DFT results

Task: estimate the PET-OMAD-S (machine-learned potential) result for SrPtGa in P-6m2 (remark: without LO-TO splitting).
Answer: top zone-centre optical mode 210 cm^-1

Task: estimate the DFT-r2SCAN result for Rb2HgF5 in P4/mmm (remark: without LO-TO splitting).
Answer: top zone-centre optical mode 440 cm^-1